PBEsol on HSE06 geometries predicts that the Mn–N complex (Mn_{Ga}–N_{i}) in wurtzite gallium(III) nitride in P63mc, #186 (charge -1, spin 2, about Cs symmetry, nucleus: Ga with 4 N at 1.92 to 1.96 Å, 3.19 Å from the atom with the most spin, mean of 2 alike) has a nuclear quadrupole coupling constant (NQCC) of gallium-69 of -12.4 MHz and a ∫(ρ↑ − ρ↓) dV over the atom's Voronoi cell of 0.010 electrons.